Computed values

Crystal, Space group, System, Method, Remark, Specific surface energy [J/m^2]
AuPdSn₂(112̄0) surface, "P3̄m1, trigonal", 6.3 Å film, GGA-PBE, -, 0.75
ullmannite (NiSbS), -, "(0 0 1) slab, 5.9 Å film", r2SCAN meta-GGA, doubtful: it includes the strain energy of another functional's geometry, 0.51
ordered SnS₀.₅Se₀.₅(112̄0) surface, "R3̄m, rhombohedral", 6.2 Å film, MS2, doubtful: it includes the strain energy of another functional's geometry, 0.52
high-temperature clinoenstatite (MgSiO₃), -, "(0 0 1) slab, 7.4 Å film", rigid-ion Morse (force field), -, 1.62
TiMoN(1 1 0) surface, "I4₁md, tetragonal", 4.4 Å film, r2SCAN meta-GGA, -, 2.86
B27 FeB(0 0 1) surface, -, 8.0 Å film, GGA-PBE, -, 2.73
BaCuRuAs2, I-4m2, "(100) surface, 6.2 Å film", MACE-MPA-0 (machine-learned potential), -, 0.73
ordered Ta₀.₅Nb₀.₅C(1 1 0) surface, "P4/mmm, tetragonal", 8.9 Å film, GGA-PBEsol, -, 1.79
AuAlO2, R-3m, "(11-20) surface, 4.3 Å film", GGA-PBEsol, -, 1.50
PdTeSe(112̄0) surface, "P3m1, trigonal", 9.8 Å film, BLYP, doubtful: it includes the strain energy of another functional's geometry, 0.36
MgGeO₂(0 0 1) surface, "Pnma, orthorhombic", 10.1 Å film, DFT-LDA, doubtful: it includes the strain energy of another functional's geometry, 0.65
Pb₂CGe(112̄0) surface, "R3m, rhombohedral", 4.0 Å film, GGA-PBEsol, -, 0.47